Simulation summary

Task: estimate the Meep, on r²SCAN result for ScHfPt₆ [Fm3̄m, cubic].
Answer: wire-grid extinction ratio (ER) at λ = 193 nm 16.7 dB and WGP transmission T (λ = 193 nm) 29 %

Q: What does Meep, on r²SCAN+rVV10 with the gap of HSE06 give for Li₃Se₄ [C2, monoclinic]?
A: The wire-grid extinction ratio (ER) at λ = 193 nm is 32.6 dB and the WGP transmission T (λ = 193 nm) is 30 %.

Q: What does Meep, on r²SCAN with the gap of HSE06 give for Cs4PrDy2BiSeS7 [R3m]?
A: The wire-grid extinction ratio (ER) at λ = 193 nm is 46.0 dB and the WGP transmission T (λ = 193 nm) is 28 %.

Task: estimate the Meep, on r²SCAN with the gap of HSE06 result for Y2IrAlH12 [I-42d].
Answer: wire-grid extinction ratio (ER) at λ = 193 nm 32.5 dB and WGP transmission T (λ = 193 nm) 26 %

Task: estimate the Meep, on r²SCAN with the gap of HSE06 result for CdIn₇Ga₂ON₉ [P1, triclinic].
Answer: wire-grid extinction ratio (ER) at λ = 193 nm 47.8 dB

Task: estimate the Meep, on r²SCAN with the gap of HSE06 result for P-AuBr.
Answer: wire-grid extinction ratio (ER) at λ = 193 nm 23.8 dB and WGP transmission T (λ = 193 nm) 28 %

Q: What does an index that was given by hand give for γ-CuI [F-43m] (gap: HSE06, wavelength: 193, period: 100, width: 30, height: 150) (remark: with an index that was given by hand)?
A: The wire-grid extinction ratio (ER) at λ = 193 nm is 58.0 dB, the WGP transmission T (λ = 193 nm) is 28 %, the refractive index n of the film at 193 nm is 2.21 and the optical constant k of the film at 193 nm is 1.15.

Q: What does an index that was given by hand give for Li₆ScGaN₄ [I2₁3, cubic] (gap: HSE06, wavelength: 193, period: 100, width: 30, height: 150) (remark: with an index that was given by hand)?
A: The wire-grid extinction ratio (ER) at λ = 193 nm is 47.8 dB, the WGP transmission T (λ = 193 nm) is 28 %, the refractive index n of the film at 193 nm is 2.17 and the optical constant k of the film at 193 nm is 1.15.

Q: What does Meep, on r²SCAN with the gap of HSE06 give for PtS [P4₂/m, tetragonal]?
A: The wire-grid extinction ratio (ER) at λ = 193 nm is 28.0 dB and the WGP transmission T (λ = 193 nm) is 28 %.

Q: What does Meep, on r²SCAN with the gap of HSE06 give for Li₂SnSe₂Cl₂ [R3̄m, rhombohedral]?
A: The wire-grid extinction ratio (ER) at λ = 193 nm is 33.0 dB and the WGP transmission T (λ = 193 nm) is 28 %.

Task: estimate the Meep, on r²SCAN+rVV10 result for Cu₃GeS₄ [Pmn2₁, orthorhombic].
Answer: wire-grid extinction ratio (ER) at λ = 193 nm 31.5 dB and WGP transmission T (λ = 193 nm) 26 %

Task: estimate the Meep, on r²SCAN with the gap of HSE06 result for SiSe₂ [I4̄2d, tetragonal].
Answer: wire-grid extinction ratio (ER) at λ = 193 nm 27.0 dB and WGP transmission T (λ = 193 nm) 29 %

Q: What does Meep, on r²SCAN give for Pt2PI [P-4m2]?
A: The wire-grid extinction ratio (ER) at λ = 193 nm is 22.0 dB and the WGP transmission T (λ = 193 nm) is 29 %.

Task: estimate the Meep, on r²SCAN with the gap of HSE06 result for YRhO₃ [Pnma, orthorhombic].
Answer: wire-grid extinction ratio (ER) at λ = 193 nm 32.3 dB and WGP transmission T (λ = 193 nm) 28 %

Q: What does Meep, on r²SCAN with the gap of HSE06 give for Mg₇CrSn₄N₁₂ [Pmn2₁, orthorhombic]?
A: The wire-grid extinction ratio (ER) at λ = 193 nm is 39.7 dB and the WGP transmission T (λ = 193 nm) is 26 %.

Task: estimate the Meep, on r²SCAN with the gap of HSE06 result for Ac₂Ti₂O₇ [Cmc2₁, orthorhombic].
Answer: wire-grid extinction ratio (ER) at λ = 193 nm 47.7 dB and WGP transmission T (λ = 193 nm) 27 %

Task: estimate the Meep, on r²SCAN+U with the gap of HSE06 result for Cu₃Hf₂Nb₂O₁₂ [Pn3̄, cubic].
Answer: wire-grid extinction ratio (ER) at λ = 193 nm 31.8 dB and WGP transmission T (λ = 193 nm) 27 %

Task: estimate the Meep, on r²SCAN with the gap of HSE06 result for pyrochlore Y₂Hf₂O₇ [Fd3̄m, cubic].
Answer: wire-grid extinction ratio (ER) at λ = 193 nm 4.6 dB and WGP transmission T (λ = 193 nm) 68 %

Task: estimate the an index that was given by hand result for HfW₂O₈ [C2/c, monoclinic] (gap: HSE06, wavelength: 193, period: 100, width: 30, height: 150) (remark: with an index that was given by hand).
Answer: wire-grid extinction ratio (ER) at λ = 193 nm 58.0 dB, WGP transmission T (λ = 193 nm) 28 %, refractive index n of the film at 193 nm 2.20 and optical constant k of the film at 193 nm 1.16

Q: What does Meep, on r²SCAN with the gap of HSE06 give for Ga2Al4S9 [Cc]?
A: The wire-grid extinction ratio (ER) at λ = 193 nm is 38.2 dB and the WGP transmission T (λ = 193 nm) is 17 %.

Task: estimate the Meep, on r²SCAN+U with the gap of HSE06 result for zircon LuVO₄.
Answer: wire-grid extinction ratio (ER) at λ = 193 nm 22.1 dB and WGP transmission T (λ = 193 nm) 34 %

Task: estimate the Meep, on r²SCAN with the gap of HSE06 result for ilmenite (FeTiO₃).
Answer: wire-grid extinction ratio (ER) at λ = 193 nm 30.8 dB and WGP transmission T (λ = 193 nm) 29 %

Q: What does Meep, on r²SCAN with the gap of HSE06 give for ordered Ga₀.₅Al₁.₅Se₃ [P3, trigonal]?
A: The wire-grid extinction ratio (ER) at λ = 193 nm is 34.4 dB and the WGP transmission T (λ = 193 nm) is 25 %.

Task: estimate the Meep, on r²SCAN with the gap of G0W0 from r²SCAN result for SrTa₂N₄ [P2₁, monoclinic] (gap: G0W0, wavelength: 193, period: 100, width: 30, height: 150).
Answer: wire-grid extinction ratio (ER) at λ = 193 nm 48.3 dB and WGP transmission T (λ = 193 nm) 27 %